FrCsRhF$_{5}$ (Pmmm) by DFT-r2SCAN → average bond length from Cs to its 10 closest atoms 3.136 Å
ordered Cs$_{0.5}$Rb$_{0.5}$AsF$_{4}$ (C2) by DFT-PBEsol → average bond length from Cs to its 10 closest atoms 3.215 Å, average bond length from Rb to its 10 closest atoms 3.117 Å